Calculated properties

crystal & system & functional & remark & ΔE_elec of reaction [eV] & free energy change of the reaction at 200 °C, 1 bar of each gas [eV] & free energy change of the reaction at 300 °C, 1 bar of each gas [eV] & free energy change of the reaction at 400 °C, 1 bar of each gas [eV] \\
\hline
reaction 1/2 [CoCl2]2(g) + 2 SiH(CH3)3(g) → Co(s) + 2 SiCl(CH3)3(g) + H2(g) & - & r²SCAN+rVV10//rev-vdW-DF2 & this method missed its lab check, putting depositions too far uphill & -2.35 & -2.40 & -2.40 & -2.41 \\
the reaction 2 Ni(iPr-dad)2(g) + 3 Al(CH3CH(CH2)CH3)3(g) → Ni2Al3(s) + 9 CH3C(CH2)CH3(g) + 8 CH3CCH(g) + 8 HCN(g) + 33/2 H2(g) & iPr-dad: 1,4-diisopropyl-1,4-diazabutadiene & RPBE//rev-vdW-DF2 & this method missed its lab check, putting depositions too far uphill & 27.50 & -4.38 & -9.92 & -15.48 \\
reaction Co(acac)3(g) + 2 SiHCl3(g) + 21/2 H2(g) → CoSi2(s) + 2 CH3CCH(g) + 9/2 C2H4(g) + 6 HCl(g) + 6 H2O(g) & acac: acetylacetonate & r²SCAN+rVV10//rev-vdW-DF2 & this method missed its lab check, putting depositions too far uphill & 8.15 & 4.00 & 2.96 & 1.97 \\
reaction TiCpCl3(g) + 17 AlH(CH3)2(g) → TiAl(s) + 13 Al(CH3)3(g) + 3 AlCl(g) + 7/2 H2(g) & - & RPBE//rev-vdW-DF2 & this method missed its lab check, putting depositions too far uphill & -5.39 & -4.75 & -4.82 & -4.86 \\
reaction Ni(dmap)2(g) + 2 Al(CH3)3(g) → Ni(s) + 2 Al(dmap)(CH3)2(g) + C2H2(g) + 2 H2(g) & dmap: 1-dimethylamino-2-propoxide & rev-vdW-DF2 & this method missed its lab check, putting depositions too far uphill & -0.90 & -2.22 & -2.42 & -2.63 \\
the reaction MoO2I2(g) → Mo(s) + I2(g) + O2(g) & - & optB88-vdW//rev-vdW-DF2 & this method missed its lab check, putting depositions too far uphill & 5.64 & 5.05 & 4.93 & 4.81 \\
the reaction WOCl4(g) + 3 HCOOH(g) → W(s) + 3 CO2(g) + 4 HCl(g) + H2O(g) & - & rev-vdW-DF2 & this method missed its lab check, putting depositions too far uphill & 1.38 & -1.41 & -1.91 & -2.41 \\
ZrBr4(g) + 4 SiH2Cl2(g) → ZrSi2(s) + 2 SiCl2(g) + 4 HBr(g) + 4 HCl(g) & - & optB88-vdW//rev-vdW-DF2 & this method missed its lab check, putting depositions too far uphill & 9.78 & 6.43 & 5.79 & 5.15 \\
reaction Hf(N(CH3)2)4(g) + 2 SiH4(g) → HfSi2(s) + 4 CH3NCH2(g) + 6 H2(g) & - & rev-vdW-DF2 & this method missed its lab check, putting depositions too far uphill & 4.57 & -0.47 & -1.35 & -2.25 \\
the reaction 19/2 ScSi(s) + Sc(MeCp)3(g) → 21/2 ScH2(s) + 19/2 SiC(s) + 17/2 C(s) & - & r²SCAN+rVV10//rev-vdW-DF2 & this method missed its lab check, putting depositions too far uphill & -11.12 & -10.36 & -9.79 & -9.22 \\
the reaction 1/3 AlH3(N(CH3)3)(g) + 1/3 [CuI]3(g) → Cu(s) + 1/3 AlI3(g) + 1/3 N(CH3)3(g) + 1/2 H2(g) & - & rev-vdW-DF2 & this method missed its lab check, putting depositions too far uphill & -0.79 & -1.04 & -1.09 & -1.14 \\
the reaction 3 AlH3(N(CH3)3)(g) + IrF6(g) → Ir(s) + 3 AlHF2(g) + 3 N(CH3)3(g) + 3 H2(g) & - & optB88-vdW//rev-vdW-DF2 & this method missed its lab check, putting depositions too far uphill & -12.39 & -16.06 & -16.77 & -17.47 \\
reaction 5 MoCl5(g) + 3/2 Si2Cl6(g) + 17 H2(g) → Mo5Si3(s) + 34 HCl(g) & - & RPBE//rev-vdW-DF2 & this method missed its lab check, putting depositions too far uphill & 5.38 & -1.82 & -3.32 & -4.79 \\
reaction 3 Al(CH3CH(CH2)CH3)3(g) + Ni(CO)4(g) → NiAl3(s) + 9 CH3C(CH2)CH3(g) + 4 CO(g) + 9/2 H2(g) & - & optB88-vdW//rev-vdW-DF2 & this method missed its lab check, putting depositions too far uphill & 7.71 & -3.04 & -4.97 & -6.90 \\
reaction Pt(CH3)2(cod)(g) + CH3CH2OH(g) → Pt(s) + cod(g) + CH3CHO(g) + 2 CH4(g) & cod: 1,5-cyclooctadiene & rev-vdW-DF2 & this method missed its lab check, putting depositions too far uphill & -0.85 & -2.43 & -2.72 & -3.01 \\
reaction 15 NiSi2(s) + Ni(EtCp)2(g) → 16 NiSi(s) + 14 SiC(s) + 9 H2(g) & - & rev-vdW-DF2 & this method missed its lab check, putting depositions too far uphill & -9.61 & -14.82 & -15.48 & -16.17 \\
the reaction TiCpCl3(g) + 7/4 Si2H6(g) → TiSi2(s) + 3/2 SiCl2(g) + 5/2 C2H2(g) + 21/4 H2(g) & - & rev-vdW-DF2 & this method missed its lab check, putting depositions too far uphill & 7.55 & 3.00 & 2.17 & 1.32 \\
reaction 5 Ni(dmap)2(g) + 3 AlI3(g) → Ni5Al3(s) + 5 Hdmap(g) + 5 CH3N(CH3)CH2C(CH3)O(g) + 9/2 I2(g) & Hdmap: 1-dimethylamino-2-propanol, dmap: 1-dimethylamino-2-propoxide & optB88-vdW//rev-vdW-DF2 & this method missed its lab check, putting depositions too far uphill & 5.43 & -1.48 & -2.82 & -4.15 \\
the reaction 106/5 CuAl(s) + Cu(acac)2(g) → 37/15 Cu9Al4(s) + 4/3 Al2O3(s) + 13/6 Al4C3(s) + 7/2 CH4(g) & acac: acetylacetonate & r²SCAN+rVV10//rev-vdW-DF2 & this method missed its lab check, putting depositions too far uphill & -18.86 & -19.88 & -20.00 & -20.13 \\
the reaction Zr(CH3O)(MeCp)2(CH3)(g) + 25/6 AlH3(N(CH3)3)(g) → ZrAl3(s) + 7/6 Al(MeCp)(g) + cyclo[C(CH2)CHCHCHCH](g) + 25/6 N(CH3)3(g) + CO(g) + 55/6 H2(g) & - & RPBE//rev-vdW-DF2 & this method missed its lab check, putting depositions too far uphill & 4.04 & -3.77 & -5.19 & -6.62 \\
reaction MoOCl4(g) + Si2Cl6(g) + 6 H2(g) → MoSi2(s) + 10 HCl(g) + H2O(g) & - & optB88-vdW//rev-vdW-DF2 & this method missed its lab check, putting depositions too far uphill & 4.69 & 2.64 & 2.18 & 1.73 \\
the reaction 3 HfBr4(g) + 4 NH3(g) → Hf3N4(s) + 12 HBr(g) & - & optB88-vdW//rev-vdW-DF2 & this method missed its lab check, putting depositions too far uphill & 8.26 & 4.41 & 3.88 & 3.36 \\
the reaction 31 Ni(EtCp)2(g) + 12 SiHCl3(g) + 167 H2(g) → Ni31Si12(s) + 217 C2H4(g) + 36 HCl(g) & - & RPBE//rev-vdW-DF2 & this method missed its lab check, putting depositions too far uphill & 4.95 & -36.67 & -48.48 & -59.55 \\
reaction 2 Ni(iPr-dad)2(g) + SiCl4(g) → Ni2Si(s) + 2 iPr-dad(g) + 6 C2H4(g) + 4 HCN(g) + 4 HCl(g) & iPr-dad: 1,4-diisopropyl-1,4-diazabutadiene & RPBE//rev-vdW-DF2 & this method missed its lab check, putting depositions too far uphill & 8.75 & -2.94 & -5.09 & -7.24 \\